## Sc6AsSe5 (C2/m), (10-1) surface
DFT (r2SCAN) results
work function φ: 3.1 eV

## Al2LiSr (Cmcm), (010) surface
r²SCAN+rVV10 results
work function φ: 2.2 eV

## CaOs6Pt2Sb24Sr (R-3), (10-11) surface
DFT (r2SCAN) results
work function φ: 4.4 eV

## BeIr2Pt6Si3 (R3m), (11-20) surface
DFT (r2SCAN) results
work function φ: 5.2 eV